Calculated properties

a-Si3N4 with 4.3 NH2/nm² and 4.3 NH/nm², reaction [C2H2N3]* + HfCp(NMe2)3 → NMe2* + [C2H2N3]Hf(C5H5)(NMe2)2 (HfCp(NMe2)3 = (cyclopentadienyl)tris(dimethylamido)hafnium) at a full inhibitor layer of 1,2,4-triazole (bound by triazole + NH2* → C2H2N3* + NH3; 3.4 per nm²), less one molecule per cell,, 1.16 nm² periodic slab model
functional: r2SCAN+rVV10
remark: not checked against measurements; a lower path may exist; its edge-sharing tetrahedra may be unusually reactive; one patch of a glass that a learned potential made; the slab has a lower form
ETS − E(separated reactants): 1.04 eV
activation energy Ea referenced to the adsorbed state: 2.20 eV